DFT results

crystal  space group  method  remark  volume per atom [Å^3/atom]
MnPt3Pd  Imm2  MACE-MPA-0 (machine-learned potential)  not the ground state  15.3